Calculated properties

4H-SiC(000-1), with one H on each top C atom, etch step (*Si)3CH + HCl(g) → (*Si)3CCl + H2(g) (HCl replacing H), 0.98 nm² cell
functional: HSE06-D3(BJ)//r²SCAN+rVV10 with a CCSD(T) cluster correction
remark: not checked against measurements; on the hexagonally stacked one of this polytype's two terraces
adsorption energy before reaction (negative if bound): -0.20 eV
reaction energy (from the separated reactants to the separated products): 0.67 eV
reaction energy (from the separated reactants to the adsorbed products, before desorption): 0.61 eV
desorption energy of the gaseous product: 0.07 eV

rock salt GaN with Zn on 12.5% of the cation sites and W on 4.17% of the cation sites, stress-free, one quasi-random Ga40Zn6W2N48 cell
functional: r²SCAN+rVV10
effective coordination number of N: 5.8
mean bond length of N: 2.107 Å

TaCl5 adsorbed on bare Pd(111), coverage 0.95 per nm², intact
functional: rev-vdW-DF2
remark: the same calculation in r2SCAN+rVV10 missed its lab check
adsorption energy (negative if bound): -2.35 eV

reaction MoH2Cp2* → MoHCp2* + H* on Mo(321) precovered with 1.8 (Cp) per nm², simulation cell of 1.67 nm² in the surface plane
functional: harmonic transition-state theory on r²SCAN+rVV10//rev-vdW-DF2
remark: the same calculation in rev-vdW-DF2 missed its lab check on clean surfaces' barriers; an adsorbate's ring lies on the surface, and has nearly left its metal; an adsorbed state may be short-lived; it may split as it lands; may be too fast, as any rise to the separated fragments isn't counted
log10 of the forward rate constant in s⁻¹ (200 °C): 13.0
log10 of the forward rate constant in s⁻¹ (300 °C): 13.1
log10 of the forward rate constant in s⁻¹ (400 °C): 13.1

N on O's site near the interface of SiO2 on the polar faces of Al0.25Ga0.75N, 1.3 Å into the amorphous SiO2 from interface 1, the metal face, (0001), of Al0.25Ga0.75N against SiO2, at a site bonded to 1 Ga + 2 Si
functional: DFT-r2SCAN
remark: one site in one model; the same calculation in HSE06 missed its lab check
effective correlation energy U (charge 0): 1.67 eV

amorphous In-Ga-Zn-O (In:Ga:Zn = 5:1:6), Ga atom (bonded to 4 O at 1.84 to 1.85 Å), non-defective cell, melt-quench realization 7
functional: LAK on r²SCAN geometries
remark: such values missed their lab check; a learned potential made the glass
quadrupole coupling C_Q of ⁷¹Ga: 13.7 MHz

alpha-aluminum(III) oxide, lanthanum–germanium complex (La_Al–Ge_Al), lowest formation energy configuration for each q
functional: DFT-HSE06
remark: not checked against measurements
lowest principal value of the elastic dipole (positive if it expands the crystal) (charge +1, Fermi level at the valence band top): 25.1 eV
middle principal value of the elastic dipole (positive if it expands the crystal) (charge +1, Fermi level at the valence band top): 33.8 eV
highest principal value of the elastic dipole (positive if it expands the crystal) (charge +1, Fermi level at the valence band top): 33.8 eV

a Si vacancy with N in place of C beside it near the interface of SiO2 on the polar faces of 4H-SiC, 3.2 Å into the 4H-SiC from interface 1, the Si face, (0001), of 4H-SiC against SiO2
functional: DFT-r2SCAN
remark: one site in one model; one charge is only metastable; the defect moves or rebonds away from this site; includes a wider rearrangement of the stack; its rebonding leaves an atom further out short of a bond; a broken-symmetry spin state; the same calculation in HSE06 missed its lab check
transition level above valence band of 4H-SiC (+1/0): -0.62 eV

cobalt disilicide (Fm3̄m), (111) cleavage through a layer of substitutional Nb on Co sites, fluorite lattice, Nb sheet at 2.05 per nm² = 1 per 4 2D primitive cells, neutral cell, interplanar spacing at the cut 1.53 Å, Si termination on both cleaved faces
functional: DFT-r2SCAN
traction (at a rigid opening of 0.25 Å): 25.3 GPa
traction (at a rigid opening of 0.45 Å): 29.0 GPa
traction (at a rigid opening of 0.65 Å): 26.3 GPa
traction (at a rigid opening of 0.9 Å): 19.8 GPa
traction (at a rigid opening of 1.4 Å): 8.59 GPa
traction (at a rigid opening of 2.2 Å): 2.45 GPa

AuAl2 (Fm-3m), Pt on Al's site, rich limits set by the pure elements or spontaneous vacancies, ignoring other compounds
functional: optB86b-vdW on r²SCAN geometries
remark: not checked against measurements
solution energy (Au-rich, Pt from bulk Pt): -0.19 eV
solution energy (Al-rich, Pt from bulk Pt): 0.47 eV

reaction SiH₃CH₃* → CH₃* + SiH₃* on Si-terminated Mo₃Si(110) whose surface already holds 3.7 PF₃ per nm², simulation cell of 1.35 nm² in the surface plane
functional: RPBE//rev-vdW-DF2
remark: the layer rearranges into a higher form than its reference, and a lower one may exist; the reactant is unbound in this method, so this means little
activation barrier from the adsorbed reactant: 1.35 eV

amorphous In-Ga-Zn-O (In:Ga:Zn = 1:2:1), Zn atom (bonded to 4 O; 3.89 Å from the defect) at an O vacancy (charge 0; the missing O was bonded to 1 In, 1 Ga and 1 Zn; nearest metals Ga at 1.6 Å, Zn at 1.8 Å, In at 2.5 Å, Zn at 3.2 Å and Ga at 3.3 Å)
functional: DFT-r2SCAN
remark: such values missed their lab check; a learned potential made the glass
quadrupole coupling C_Q of ⁶⁷Zn: 24.0 MHz
field-gradient asymmetry η: 0.22

free-standing (100)-oriented anatase TiO₂ film (I41/amd, 8 cation layers thick), 2×1 surface cell, 72 Å², top and bottom faces each with 2 substitutions of 2 Cl for one O
functional: r²SCAN+rVV10
remark: not checked against measurements
mean bond length in cation layer 1 (counted from the surface, mean of both faces): 1.992 Å
mean bond length in cation layer 2 (counted from the surface, mean of both faces): 1.946 Å
mean bond length in cation layer 3 (counted from the surface, mean of both faces): 1.942 Å
mean bond length in cation layer 4 (counted from the surface, mean of both faces): 1.944 Å

zircon-type ZrSiO₄, phosphorus–nitrogen complex (P_Si–N_O), charge +1, spin 1/2, about Cs symmetry, nucleus: N with 1 P at 1.63 Å and 2 Zr at 2.26 to 2.33 Å, part of the defect and with the most spin
functional: DD-PBE0 on HSE06 geometries
isotropic ¹⁴N hyperfine coupling a: 24.7 MHz
axial ¹⁴N hyperfine coupling b (A∥ = a + 2b): 38.8 MHz
quadrupole coupling eQVzz/h of ¹⁴N: 5.44 MHz
net spin on the atom (in its Voronoi cell): 0.844 electrons

wurtzite aluminium nitride, magnesium–hafnium complex (Mg_Al–Hf_Al), charge -1, spin 1/2, about Cs symmetry, nucleus: Al with 4 N at 1.87 to 1.91 Å, 3.25 Å from the atom with the most spin
functional: DFT-HSE06
remark: the isotropic part lacks core polarization
isotropic ²⁷Al hyperfine coupling a: 39.0 MHz
axial ²⁷Al hyperfine coupling b (A∥ = a + 2b): 1.76 MHz

h-boron nitride (P6₃/mmc), boron vacancy (V_B), total magnetic moment 1 μB for q = 0 and 2 μB for q = -1
functional: DD-r²SCAN
remark: may be a broken-symmetry spin state; such barriers missed their lab check, and real ones can be far lower
Marcus capture barrier (hole capture at charge -1): 2.03 eV